* amorphous SiO2 with 4.1 OH per 100 Å² of surface, H2O adsorbed on a full inhibitor layer of acetic acid (bound by AcOH + OH* → C2H3O2* + H2O; 3.4 per nm²), surface cell area 1.45 nm²: transition-state theory on ωB97M-V//r²SCAN+rVV10 (remark: r2SCAN+rVV10 missed its lab check on layers' densities and losses; one patch of a glass that a learned potential made; the slab has a lower form) Arrhenius desorption activation energy of the intact molecule at 250 °C 0.43 eV, log10 of the first-order rate constant for molecular desorption in s⁻¹ at 150 °C 10.9, log10 of the first-order rate constant for molecular desorption in s⁻¹ at 250 °C 11.9, log10 of the first-order rate constant for molecular desorption in s⁻¹ at 350 °C 12.6, log10 of the first-order rate constant for molecular desorption in s⁻¹ at 450 °C 13.0